Calculated properties

[r²SCAN] β-Si₃N₄, complex formed by carbon on the silicon site and a nitrogen vacancy (C_Si–V_N), charge q = +3, host site N (CN 3, d(N–Si) = 1.73 Å) (remark: such values missed their lab check): initial-state N 1s core-level binding energy shift relative to the pristine crystal for an atom 1.8 Å from the defect center = 3.12 eV, N 1s ΔBE (initial state, defective minus perfect crystal, 2-atom average at 1.9 Å from the defect center) = 2.85 eV, initial-state N 1s core-level binding energy shift relative to the pristine crystal, averaged over 2 atoms at 3.0 Å from the defect center (lower value of 2 inequivalent site types at that distance) = 1.69 eV, initial-state N 1s core-level binding energy shift relative to the pristine crystal for an atom 3.0 Å from the defect center (higher value of 2 inequivalent site types at that distance) = 2.17 eV, initial-state N 1s core-level binding energy shift relative to the pristine crystal for an atom 3.3 Å from the defect center = 1.94 eV, initial-state N 1s core-level binding energy shift relative to the pristine crystal for an atom 3.9 Å from the defect center = 2.17 eV